First-principles data

We ran HSE06//r²SCAN+rVV10 on the reaction OH(surface) + HBr(g) → Br(surface) + H2O(g) on GaN(10-10), with one OH on each top Ga and one H on each top N, after replacing 2.0 OH per nm² by Br (0.99 nm² cell) (remark: not checked against measurements) and found that its ΔEr averaged over coverage from 0 to this value is -0.61 eV and its average ΔE of reaction over the coverage range from 1.0 per nm² to the present coverage is -0.59 eV.

When the reaction HCl(g) → Cl(surface) + 1/2 H2(g) on Ge(111):Cl with one Cl on every top-layer Ge atom, plus 9.6 adsorbed Cl per nm² (A = 1.25 nm² per surface cell) is calculated with HSE06//r²SCAN+rVV10 (remark: r2SCAN+rVV10 missed its lab check on metals; a rebuilt layer, which a real surface needn't reach), the ΔEr averaged over coverage from 0 to this value is -0.05 eV.

When the reaction HCl(g) → Cl(surface) + 1/2 H2(g) on initially bare Si(111), with adatoms and rest atoms (2×2), after adsorbing 1.3 Cl per nm² (1.53 nm² cell) is calculated with HSE06//r²SCAN+rVV10 (remark: r2SCAN+rVV10 missed its lab check on metals), the ΔEr averaged over coverage from 0 to this value is -1.65 eV.

When the reaction H2O(g) → O(surface) + H2(g) on diamond(111), with one H on each top C atom, after adsorbing 18.3 O per nm² (A = 0.88 nm² per surface cell) is calculated with RPBE//r²SCAN+rVV10 (remark: r2SCAN+rVV10 missed its lab check on metals), the ΔEr averaged over coverage from 0 to this value is 1.44 eV.

When the reaction 1/2 I2(g) → I(surface) on initially bare ZrN(100), after adsorbing 4.8 I per nm² (0.84 nm² cell) is calculated with r²SCAN+rVV10 (remark: not checked against measurements), the ΔEr averaged over coverage from 0 to this value is -2.51 eV and the average ΔE of reaction over the coverage range from 2.4 per nm² to the present coverage is -2.31 eV.

We ran r²SCAN+rVV10 on the reaction 1/2 Cl2(g) → Cl(surface) on monolayer MoS2, after adsorbing 8.6 Cl per nm² (1.40 nm² cell) (remark: not checked against measurements; a rebuilt layer, which a real surface needn't reach; its electronic state is in doubt) and found that its average ΔE of reaction over the coverage range from 2.9 per nm² to the present coverage is -0.21 eV.

When the reaction HBr(g) → Br(surface) + 1/2 H2(g) on bare Pd(111) following bromine adsorption, 3.8 × 10¹⁴ cm⁻² Br added (A = 0.79 nm² per surface cell) is calculated with r²SCAN+rVV10 (remark: this method missed its lab check; its electronic state is in doubt; r2SCAN+rVV10's magnetism here may be an artefact), the ΔEr averaged over coverage from 0 to this value is -1.61 eV.

When the reaction O(surface) + 2 HBr(g) → 2 Br(surface) + H2O(g) on initially bare rutile GeO2(110), after replacing 2.8 O per nm² by 2 Br each (1.07 nm² cell) is calculated with r²SCAN+rVV10 (remark: not checked against measurements; sensitive to the slab's thickness), the ΔEr averaged over coverage from 0 to this value is -1.10 eV and the average ΔE of reaction over the coverage range from 1.9 per nm² to the present coverage is -0.70 eV.

When the reaction H2S(g) → S(surface) + H2(g) on initially bare Ir(100), after adsorbing 3.4 S per nm² (1.18 nm² cell) is calculated with rev-vdW-DF2//r²SCAN+rVV10 (remark: r2SCAN+rVV10 missed its lab check), the ΔEr averaged over coverage from 0 to this value is -2.79 eV.

We ran HSE06//r²SCAN+rVV10 on the reaction 1/2 O2(g) → O(surface) on 0.8 O atoms nm⁻² on initially bare Si0.5Ge0.5(100) with p(2×2) buckled dimers (A = 1.23 nm² per surface cell) (remark: r2SCAN+rVV10 missed its lab check on metals; a rebuilt layer, which a real surface needn't reach; one random arrangement of the alloy) and found that its ΔEr averaged over coverage from 0 to this value is -3.66 eV.

We ran RPBE//r²SCAN+rVV10 on the reaction H(surface) + HCl(g) → Cl(surface) + H2(g) on H-covered 4H-SiC(0001) face (H:Si = 1:1 in the top layer) after 1.0 H per nm² are replaced by Cl (A = 0.98 nm² per surface cell) (remark: r2SCAN+rVV10 missed its lab check on metals; on the hexagonally stacked one of this polytype's two terraces) and found that its ΔEr averaged over coverage from 0 to this value is -0.62 eV.

When the reaction 1/2 F2(g) → F(surface) on initially bare AlN(10-10), after adsorbing 8.6 F per nm² (0.93 nm² cell) is calculated with HSE06//r²SCAN+rVV10 (remark: not checked against measurements; a rebuilt layer, which a real surface needn't reach), the average ΔE of reaction over the coverage range from 6.5 per nm² to the present coverage is -3.24 eV.

We ran HSE06//r²SCAN+rVV10 on the reaction OH(surface) + HBr(g) → Br(surface) + H2O(g) on hydroxylated monoclinic ZrO2(001), with 7.5 bridging OH per nm², after replacing 0.9 OH per nm² by Br (A = 1.07 nm² per surface cell) (remark: not checked against measurements) and found that its ΔEr averaged over coverage from 0 to this value is 0.04 eV.

When the reaction N(surface) + 3/2 F2(g) → 3 F(surface) + 1/2 N2(g) on cubic TaN(100), initially unterminated, after 5.2 N/nm² were exchanged for 3 F each (A = 0.77 nm² per surface cell) is calculated with rev-vdW-DF2//r²SCAN+rVV10 (remark: not checked against measurements; a rebuilt layer, which a real surface needn't reach; r2SCAN+rVV10's magnetism here may be an artefact; the slab may be too thin; the starting surface has a lower form), the ΔEr averaged over coverage from 0 to this value is -10.63 eV.

When the reaction Br(g) → Br(surface) on initially bare W(110), after adsorbing 10.6 Br per nm² (0.85 nm² cell) is calculated with RPBE//r²SCAN+rVV10 (remark: r2SCAN+rVV10 missed its lab check), the ΔEr averaged over coverage from 0 to this value is -2.43 eV.

We ran HSE06//r²SCAN+rVV10 on the reaction NH2(surface) + 1/2 Cl2(g) → Cl(surface) + 1/2 N2(g) + H2(g) on β-Si3N4(10-10) with 4.5 NH2 and 4.5 NH per nm², after Cl-for-NH2 exchange at 1.5 per nm² (A = 1.32 nm² per surface cell) (remark: not checked against measurements) and found that its ΔEr averaged over coverage from 0 to this value is -0.17 eV.

We ran rev-vdW-DF2//r²SCAN+rVV10 on the reaction 1/2 S2(g) → S(surface) on initially bare Rh(111), after adsorbing 4.0 S per nm² (0.75 nm² cell) (remark: r2SCAN+rVV10 missed its lab check; r2SCAN+rVV10's magnetism here may be an artefact) and found that its ΔEr averaged over coverage from 0 to this value is -3.08 eV and its average ΔE of reaction over the coverage range from 1.3 per nm² to the present coverage is -3.05 eV.

We ran HSE06//r²SCAN+rVV10 on the reaction Cl(g) → Cl(surface) on In0.5Ga0.5As (110) surface, bare before adsorption, with 1.4 × 10¹⁴ Cl atoms/cm² adsorbed (A = 1.46 nm² per surface cell) (remark: r2SCAN+rVV10 missed its lab check on metals; a rebuilt layer, which a real surface needn't reach; the alloy is an ordered stand-in) and found that its ΔEr averaged over coverage from 0 to this value is -2.84 eV.

When the reaction O(surface) + 1/2 S2(g) → S(surface) + 1/2 O2(g) on initially bare rutile SnO2(110), after replacing 3.1 O per nm² by S (1.29 nm² cell) is calculated with rev-vdW-DF2//r²SCAN+rVV10 (remark: not checked against measurements; sensitive to the slab's thickness), the ΔEr averaged over coverage from 0 to this value is 1.07 eV.

When the reaction HF(g) → HF(surface, split or whole) on α-quartz SiO2(10-10) with 7.6 vicinal silanols per nm², after adsorbing 3.1 HF per nm² (A = 1.31 nm² per surface cell) is calculated with rev-vdW-DF2//r²SCAN+rVV10 (remark: not checked against measurements), the ΔEr averaged over coverage from 0 to this value is -0.74 eV and the average ΔE of reaction over the coverage range from 1.5 per nm² to the present coverage is -0.79 eV.

We ran rev-vdW-DF2//r²SCAN+rVV10 on the reaction O(surface) + 2 HF(g) → 2 F(surface) + H2O(g) on rearranged form of fluorinated α-Al2O3(1-102), with terminal F and bridging F, after replacing 1.6 O per nm² by 2 F each (A = 1.22 nm² per surface cell) (remark: not checked against measurements; a rebuilt layer, which a real surface needn't reach) and found that its ΔEr averaged over coverage from 0 to this value is -1.71 eV and its average ΔE of reaction over the coverage range from 0.8 per nm² to the present coverage is -1.85 eV.

We ran rev-vdW-DF2//r²SCAN+rVV10 on the reaction 1/2 Br2(g) → Br(surface) on Br-covered (15.3 per nm²) rearranged C54-TiSi2(001), starting from the bare surface (A = 1.57 nm² per surface cell) (remark: not checked against measurements; a lower structure may exist; a rebuilt layer, which a real surface needn't reach; r2SCAN+rVV10's magnetism here may be an artefact) and found that its ΔEr averaged over coverage from 0 to this value is -1.48 eV and its average ΔE of reaction over the coverage range from 11.5 per nm² to the present coverage is -0.86 eV.

When the reaction HCl(g) → HCl(surface, split or whole) on initially clean α-MoO3(010) surface after adsorption of 5.4 HCl molecules per nm² (A = 1.29 nm² per surface cell) is calculated with r²SCAN+rVV10 (remark: not checked against measurements; a rebuilt layer, which a real surface needn't reach; the slab may be too thin), the ΔEr averaged over coverage from 0 to this value is -0.34 eV and the average ΔE of reaction over the coverage range from 3.1 per nm² to the present coverage is -0.33 eV.

When the reaction O(surface) + 2 HF(g) → 2 F(surface) + H2O(g) on initially bare anatase TiO2(001), after replacing 7.0 O per nm² by 2 F each (1.28 nm² cell) is calculated with HSE06//r²SCAN+rVV10 (remark: not checked against measurements; the starting surface has a lower form), the ΔEr averaged over coverage from 0 to this value is -1.71 eV and the average ΔE of reaction over the coverage range from 5.5 per nm² to the present coverage is -1.21 eV.

When the reaction O(surface) + Cl2(g) → 2 Cl(surface) + 1/2 O2(g) on initially clean monoclinic WO3(001) with 5.5 O per nm² each replaced by 2 Cl (A = 1.08 nm² per surface cell) is calculated with rev-vdW-DF2//r²SCAN+rVV10 (remark: not checked against measurements; a rebuilt layer, which a real surface needn't reach), the ΔEr averaged over coverage from 0 to this value is 0.63 eV.

We ran RPBE//r²SCAN+rVV10 on the reaction HI(g) → I(surface) + 1/2 H2(g) on bare Nb(110) following iodine adsorption, 1.1 × 10¹⁴ cm⁻² I added (A = 0.92 nm² per surface cell) (remark: r2SCAN+rVV10 missed its lab check) and found that its ΔEr averaged over coverage from 0 to this value is -2.40 eV.

We ran rev-vdW-DF2//r²SCAN+rVV10 on the reaction 1/2 Cl2(g) → Cl(surface) on initially bare Ta(110), after adsorbing 19.6 Cl per nm² (0.92 nm² cell) (remark: r2SCAN+rVV10 missed its lab check; a rebuilt layer, which a real surface needn't reach) and found that its ΔEr averaged over coverage from 0 to this value is -2.10 eV and its average ΔE of reaction over the coverage range from 13.0 per nm² to the present coverage is -1.09 eV.

When the reaction O(surface) + 2 HF(g) → 2 F(surface) + H2O(g) on fluorinated m-HfO2(001) [7.6 bridging F nm⁻², 2.8 O nm⁻² → 2 F each] (A = 1.05 nm² per surface cell) is calculated with rev-vdW-DF2//r²SCAN+rVV10 (remark: not checked against measurements; a rebuilt layer, which a real surface needn't reach; the starting surface has a lower form), the ΔEr averaged over coverage from 0 to this value is -1.63 eV and the average ΔE of reaction over the coverage range from 1.9 per nm² to the present coverage is -1.49 eV.

When the reaction O(g) → O(surface) on CoSi2(111) with an Si-Co-Si surface trilayer, originally bare, with an adsorbed O density of 8.2 atoms nm⁻² (A = 1.10 nm² per surface cell) is calculated with rev-vdW-DF2//r²SCAN+rVV10 (remark: not checked against measurements; a rebuilt layer, which a real surface needn't reach), the ΔEr averaged over coverage from 0 to this value is -6.74 eV.

We ran rev-vdW-DF2//r²SCAN+rVV10 on the reaction F(g) → F(surface) on initially bare HfN(100), after adsorbing 14.7 F per nm² (0.81 nm² cell) (remark: not checked against measurements; a rebuilt layer, which a real surface needn't reach; r2SCAN+rVV10's magnetism here may be an artefact) and found that its ΔEr averaged over coverage from 0 to this value is -5.82 eV.

We ran rev-vdW-DF2//r²SCAN+rVV10 on the reaction S(g) → S(surface) on initially bare Mo(211), after adsorbing 16.5 S per nm² (0.97 nm² cell) (remark: r2SCAN+rVV10 missed its lab check; a rebuilt layer, which a real surface needn't reach; r2SCAN+rVV10's magnetism here may be an artefact) and found that its ΔEr averaged over coverage from 0 to this value is -4.94 eV.

When the reaction 1/2 Br2(g) → Br(surface) on bare Ag(111) following bromine adsorption, 4.6 × 10¹⁴ cm⁻² Br added (A = 0.86 nm² per surface cell) is calculated with RPBE//r²SCAN+rVV10 (remark: r2SCAN+rVV10 missed its lab check), the ΔEr averaged over coverage from 0 to this value is -1.16 eV and the average ΔE of reaction over the coverage range from 3.5 per nm² to the present coverage is -1.15 eV.